When the (110) tetragonal ordered Ba0.75Ca0.25 surface (P4/mmm, tetragonal) (film 10.1 angstroms in thickness) is calculated with HSE, the work function φ is 2.42 eV.
We ran HSEsol on the (100) tetragonal BiInSn surface (I4mm, tetragonal) (film 7.2 angstroms in thickness) and found that its work function φ is 3.90 eV.
When the (110) surface of BaSr (Fd-3m) (10.1 Å film) is calculated with HSE, the work function φ is 2.40 eV.
When the (100) tetragonal AsSc4Te3 surface (I4/mmm, tetragonal) (film 11.4 angstroms in thickness) is calculated with r²SCAN+SOC, the work function φ is 3.32 eV.